Simulation summary

[hybrid DFT (HSE06)] h-BN (P63/mmc), vacancy of B, at the measured lattice, charge -2, spin 1/2, about Cs symmetry, nucleus: B with 3 N at 1.40 to 1.49 Å, 1.4 Å from the atom with the most spin, mean of 2 alike (remark: in a test radical the isotropic part was over 25% off the all-electron value): A(¹¹B) principal value (smallest in magnitude) = 3.49 MHz, principal ¹¹B hyperfine coupling constant with the second-largest absolute value = 5.91 MHz, largest-magnitude principal value of the ¹¹B hyperfine tensor = 19.9 MHz, core spin-polarisation contribution to the ¹¹B Fermi contact term = 0.21 MHz
[hybrid DFT (HSE06)] sinoite (Si₂N₂O), boron incorporated on the silicon sublattice complexed with hydrogen in an interstitial position, charge +1, spin 1/2, about C1 symmetry, nucleus: B with 1 O at 1.43 Å and 3 N at 1.52 to 1.70 Å, part of the defect, 1.64 Å from the atom with the most spin (remark: in a test radical the isotropic part was over 25% off the all-electron value): A(¹¹B) principal value (smallest in magnitude) = -12.3 MHz, principal ¹¹B hyperfine coupling constant with the second-largest absolute value = -17.3 MHz, largest-magnitude principal value of the ¹¹B hyperfine tensor = -18.6 MHz, core spin-polarisation contribution to the ¹¹B Fermi contact term = 1.76 MHz
[hybrid DFT (HSE06)] 4H-SiC (P63mc), B on C's site, 4H polytype, charge 0, spin 1/2, on the quasi-cubic site of C, about C1 symmetry, nucleus: B with 4 Si at 1.92 to 1.99 Å, part of the defect and with the most spin (remark: in a test radical the isotropic part was over 25% off the all-electron value): A(¹¹B) principal value (smallest in magnitude) = -15.3 MHz, principal ¹¹B hyperfine coupling constant with the second-largest absolute value = -16.1 MHz, largest-magnitude principal value of the ¹¹B hyperfine tensor = 54.0 MHz, core spin-polarisation contribution to the ¹¹B Fermi contact term = -30.2 MHz